## interstitial H in amorphous In-Sn oxide (In:Sn = 5:1), 155-atom sample no. 3, Fermi level at the conduction band minimum, against ½H2
DD-PBE0 results
remark: a learned potential made the glass; not checked against measurements
formation energy of the most favorable site in the +1 charge state: -1.47 eV
energy of formation at the most favourable site (charge -1, only the hydride included at -1): 0.75 eV

## H_i defect in amorphous In-Sn-Zn oxide, cation ratio In:Sn:Zn = 3:1:2, structure 5, 145 atoms per cell, E$_{F}$ = E$_{C}$, μ = ½E(H$_{2}$)
HSE06 results
remark: a learned potential made the glass; not checked against measurements; includes a lasting rearrangement of the glass
formation energy of a hydroxyl with two nearby trapped electrons at the most stable site in charge state -1: 0.30 eV

## interstitial H in amorphous Sn-Zn oxide (Sn:Zn = 1:2), 154-atom sample no. 1, Fermi level at the conduction band minimum, against ½H2
r²SCAN results
remark: a learned potential made the glass; not checked against measurements; the trap may ionise in a larger cell; includes a lasting rearrangement of the glass
formation energy of a hydroxyl with two nearby trapped electrons at the most stable site in charge state -1: 0.07 eV

## H_i defect in amorphous In-Ga-Zn oxide, cation ratio In:Ga:Zn = 3:1:1, structure 4, 168 atoms per cell, E$_{F}$ = E$_{C}$, μ = ½E(H$_{2}$)
HISS results
remark: a learned potential made the glass; not checked against measurements; includes a lasting rearrangement of the glass
formation energy of a hydroxyl with two nearby trapped electrons at the most stable site in charge state -1: 0.14 eV

## a-In-W-O (In:W = 5:1) containing an H_i defect, structure 5, 165 atoms per cell, E$_{F}$ = E$_{C}$, μ = ½E(H$_{2}$)
HSE06 (relaxed in HSE06) results
remark: a learned potential made the glass; not checked against measurements
formation energy of the most favorable site in the +1 charge state: -0.70 eV
energy of formation at the most favourable site (charge -1, only the hydride included at -1): 0.38 eV
formation energy of a hydroxyl with two nearby trapped electrons at the most stable site in charge state -1: -0.28 eV

## a-In-Hf-O (In:Hf = 5:1) containing an H_i defect, structure 2, 155 atoms per cell, E$_{F}$ = E$_{C}$, μ = ½E(H$_{2}$)
HSE06 (relaxed in HSE06) results
remark: a learned potential made the glass; not checked against measurements
formation energy of the most favorable site in the +1 charge state: -0.89 eV
energy of formation at the most favourable site (charge -1, only the hydride included at -1): 0.94 eV
formation energy of a hydroxyl with two nearby trapped electrons at the most stable site in charge state -1: 0.55 eV

## H_i defect in amorphous In-Ga-Mg oxide, cation ratio In:Ga:Mg = 1:1:1, structure 5, 154 atoms per cell, E$_{F}$ = E$_{C}$, μ = ½E(H$_{2}$)
HSE06 (relaxed in HSE06) results
remark: a learned potential made the glass; not checked against measurements
formation energy of the most favorable site in the +1 charge state: -1.15 eV
energy of formation at the most favourable site (charge -1, only the hydride included at -1): 0.43 eV
formation energy of a hydroxyl with two nearby trapped electrons at the most stable site in charge state -1: -0.30 eV

## a-In-Ti-O (In:Ti = 5:1) containing an H_i defect, structure 4, 155 atoms per cell, E$_{F}$ = E$_{C}$, μ = ½E(H$_{2}$)
HISS results
remark: a learned potential made the glass; not checked against measurements
formation energy of the most favorable site in the +1 charge state: -0.47 eV
energy of formation at the most favourable site (charge -1, only the hydride included at -1): -0.01 eV

## H_i defect in amorphous In-Si-Zn oxide, cation ratio In:Si:Zn = 3:1:2, structure 6, 145 atoms per cell, E$_{F}$ = E$_{C}$, μ = ½E(H$_{2}$)
HSE06 results
remark: a learned potential made the glass; not checked against measurements
formation energy of the most favorable site in the +1 charge state: -0.86 eV
energy of formation at the most favourable site (charge -1, only the hydride included at -1): 0.51 eV

## a-In-Ga-O (In:Ga = 1:5) containing an H_i defect, structure 3, 180 atoms per cell, E$_{F}$ = E$_{C}$, μ = ½E(H$_{2}$)
DD-PBE0 results
remark: a learned potential made the glass; not checked against measurements
formation energy of a hydroxyl with two nearby trapped electrons at the most stable site in charge state -1: -0.12 eV

## H_i defect in amorphous In-Ga-Zn oxide, cation ratio In:Ga:Zn = 10:1:1, structure 4, 177 atoms per cell, E$_{F}$ = E$_{C}$, μ = ½E(H$_{2}$)
HISS results
remark: a learned potential made the glass; not checked against measurements
formation energy of the most favorable site in the +1 charge state: -1.39 eV

## H_i defect in amorphous In-Sn-Zn oxide, cation ratio In:Sn:Zn = 1:1:1, structure 5, 150 atoms per cell, E$_{F}$ = E$_{C}$, μ = ½E(H$_{2}$)
DD-PBE0 results
remark: a learned potential made the glass; not checked against measurements
formation energy of the most favorable site in the +1 charge state: -1.18 eV
energy of formation at the most favourable site (charge -1, only the hydride included at -1): 0.25 eV

## H_i defect in amorphous In-Sn-Zn oxide, cation ratio In:Sn:Zn = 4:1:1, structure 1, 150 atoms per cell, E$_{F}$ = E$_{C}$, μ = ½E(H$_{2}$)
HSE06 results
remark: a learned potential made the glass; not checked against measurements; includes a lasting rearrangement of the glass
formation energy of a hydroxyl with two nearby trapped electrons at the most stable site in charge state -1: 0.25 eV

## H_i defect in amorphous In-Ga-Zn oxide, cation ratio In:Ga:Zn = 1:3:2, structure 2, 168 atoms per cell, E$_{F}$ = E$_{C}$, μ = ½E(H$_{2}$)
DD-PBE0 results
remark: a learned potential made the glass; not checked against measurements
energy of formation at the most favourable site (charge -1, only the hydride included at -1): 0.06 eV

## interstitial H in amorphous In-Al-Zn oxide (In:Al:Zn = 3:1:2), 154-atom sample no. 6, Fermi level at the conduction band minimum, against ½H2
HISS results
remark: a learned potential made the glass; not checked against measurements; includes a lasting rearrangement of the glass
formation energy of a hydroxyl with two nearby trapped electrons at the most stable site in charge state -1: -0.34 eV

## a-In-Ge-O (In:Ge = 5:1) containing an H_i defect, structure 6, 155 atoms per cell, E$_{F}$ = E$_{C}$, μ = ½E(H$_{2}$)
r²SCAN results
remark: a learned potential made the glass; not checked against measurements; includes a lasting rearrangement of the glass
formation energy of a hydroxyl with two nearby trapped electrons at the most stable site in charge state -1: 0.82 eV

## a-In-Mg-O (In:Mg = 5:1) containing an H_i defect, structure 3, 145 atoms per cell, E$_{F}$ = E$_{C}$, μ = ½E(H$_{2}$)
HSE06 (relaxed in HSE06) results
remark: a learned potential made the glass; not checked against measurements; includes a lasting rearrangement of the glass
formation energy of a hydroxyl with two nearby trapped electrons at the most stable site in charge state -1: 0.63 eV